{"compound": "BiMnF5", "space_group": "C2/c", "method": "r²SCAN+U", "electron effective mass [m_e]": 1.10}
{"compound": "monoclinic SrBa₂TeO₆", "space_group": "#12", "method": "DFT-r2SCAN", "electron effective mass [m_e]": 0.50}
{"compound": "triclinic barium hexafluoroarsenate (Ba(AsF₆)₂)", "space_group": "#1", "method": "r²SCAN+rVV10", "electron effective mass [m_e]": 0.97}
{"compound": "monoclinic KRb₅O₃", "space_group": "#10", "method": "r²SCAN+rVV10", "electron effective mass [m_e]": 0.38}